Calculated properties

RuRh3 (Pm-3m, cubic) by optB88-vdW (remark: doubtful: it includes the strain energy of another functional's geometry) => heat of formation 0.05 eV atom⁻¹
ordered Ga2Te2.5Se0.5 (P1, triclinic) by PBEsol => heat of formation -0.32 eV atom⁻¹
Ca2Pd3Sb2 (C2/m) by MS-PBEl (remark: doubtful: it includes the strain energy of another functional's geometry) => heat of formation -0.79 eV atom⁻¹
Mg2SnSiAs4 (I-4, tetragonal) by HSE06 => heat of formation -0.40 eV atom⁻¹
TiTaNi2Si4 (Pmm2) by MACE-MPA-0 (machine-learned potential) => heat of formation -0.43 eV atom⁻¹
FeNi7 (P-6m2) by PBEsol => heat of formation 0.01 eV atom⁻¹
Sc3O (P6322, hexagonal) by PBEsol => heat of formation -1.52 eV atom⁻¹
beta-V2O5 by rev-vdW-DF2 => heat of formation -2.44 eV atom⁻¹; vs lab value: V2O5 (Pmmn): formation enthalpy = -370.6 kcal/mol (298.15 K)
Mo3Ga3B (Imm2, orthorhombic) by HSE06 (remark: doubtful: it includes the strain energy of another functional's geometry) => heat of formation 0.22 eV atom⁻¹
Cd2Zn2S3Se (Fmm2, orthorhombic) by LDA (remark: doubtful: it includes the strain energy of another functional's geometry) => heat of formation -0.70 eV atom⁻¹
hexagonal perovskite Ba5Ta4O15 by r2SCAN => heat of formation -3.35 eV atom⁻¹
TiTaMoAl (P4mm, tetragonal) by rev-vdW-DF2 (remark: doubtful: it includes the strain energy of another functional's geometry) => heat of formation -0.28 eV atom⁻¹
KBa2BiO5 (Immm) by HSE06 => heat of formation -1.85 eV atom⁻¹
AuSnBi (F-43m, cubic) by r²SCAN+SOC => heat of formation 0.04 eV atom⁻¹
Pd2AgSn8 (C2/m) by PET-OMAD-S (machine-learned potential) => heat of formation -0.17 eV atom⁻¹
NaMg2AlSe4 (I-42m) by OFR2 (remark: doubtful: it includes the strain energy of another functional's geometry) => heat of formation -1.19 eV atom⁻¹